Calculated properties

- one H2 molecule on free-standing monolayer h-BN with a divacancy, dissociated and chemisorbed: r2SCAN+rVV10 (remark: bonds of the sheet break open; one such state, which may not be the lowest) distance of its centre of mass from the sheet's mid-plane 0.01 Å, lateral distance of its centre of mass from the defect's centre 0.18 Å, Bader charge of the molecule's atoms together -0.05 e, shortest distance from the molecule's H to the sheet's N 1.07 Å, shortest distance from the molecule's H to the sheet's B 1.39 Å, H-H distance between the molecule's formerly bonded atoms 2.079 Å
- one N2 molecule on free-standing graphene with a six-atom hole (one ring) whose 6 rim atoms each carry one H, at the transition state for passing through: r2SCAN+rVV10 distance of its centre of mass from the sheet's mid-plane 0.00 Å, lateral distance of its centre of mass from the defect's centre 0.00 Å, acute angle between the molecule's axis and the sheet's normal 28 degrees, Bader charge of the molecule -0.02 e, shortest distance from the molecule's N to the sheet's H 2.06 Å, N-N bond length in the molecule 1.100 Å